Within transition-state theory on optB88-vdW//r2SCAN+rVV10 (no better than guessing on published processes), the initial uptake of bis(cyclopentadienyl)dimethylhafnium after the inhibitor (dimethylamino)trimethylsilane (100 Pa; a layer with a one-molecule gap in each cell wherever it stays) on bare W(110) versus amorphous Si3N4 with 4.3 NH2 and 4.3 NH per nm² (precursor at 10 Pa) (remark: r2SCAN+rVV10 missed its lab check on sticking probabilities; first steps on ideal surfaces, not a film's selectivity; one patch of a glass that a learned potential made; the slab has a lower form; this approach missed its lab check on selectivity; uptake on W(110) may be too high) is found to have a lg of the substrate-to-substrate uptake rate ratio, W(110) divided by Si3N4, T = 150 °C of 6.9.

gaseous SiHBr2I⁺ (doublet, cation of: dibromoiodosilane) was studied in ωB97X-D3(BJ), where its zero-point energy equals 0.333 eV, its minimum harmonic frequency ω_min equals 85 cm⁻¹ and its highest harmonic frequency equals 2359 cm⁻¹.